{"formula": "C6H6CdINO3", "sg": "P-1, no. 2", "xc": "r²SCAN+rVV10", "closest H–I contact distance [Å]": 2.60}
{"formula": "Ga3 Ir2 Rh1 Zn3", "sg": "P-62m, no. 189", "xc": "r²SCAN", "resistivity–mean free path product along the worst axis [×10⁻¹⁶ Ω m²]": 19.2}
{"formula": "Ce1 K2 Mn1 O4", "sg": "P2/m, no. 10", "xc": "r²SCAN+U shifted to the HSE06 gap", "photon energy at which the direct absorption coefficient reaches 1 μm⁻¹ [eV]": 3.01, "calculated optical absorption onset relative to Eg [eV]": 0.08, "photon energy at which the direct absorption coefficient reaches 10 μm⁻¹ [eV]": 3.32, "direct absorption coefficient at 589 nm [per μm]": 0.00, "ideal solar conversion efficiency of a 0.5 micron thick PV cell without phonon-assisted absorption [%]": 4.4}
{"formula": "Co1 Ni3", "sg": "P4/nmm, no. 129", "xc": "r²SCAN", "Co magnetic moment [μ_B]": 1.97, "experiment": "Co1 Ni3 (Fm-3m): ordered moment 1.9 μB (for Co, neutron diffraction)"}